| compound | space group | method | volume [Å³ per atom] |
|---|---|---|---|
| Lu3GaN | Pm-3m | r2SCAN meta-GGA | 19.2 |